DFT results

## low-density amorphous structure of InGaZnO₄ at 4.75 grams per cubic centimetre, Ga atom (bonded to 4 O; 3.26 Å from the defect) at interstitial H (charge -1; as a hydroxyl; nearest metals In at 2.5 Å, Zn at 2.5 Å, In at 2.8 Å, Ga at 2.9 Å and In at 3.0 Å)
HSE06 on r2SCAN geometries results
remark: such values missed their lab check; a learned potential made the glass; metals trap two of the electrons, and in HSE06 such forms are almost never as stable as charge +1
quadrupole interaction constant C_Q of the ⁷¹Ga nucleus: 11.4 MHz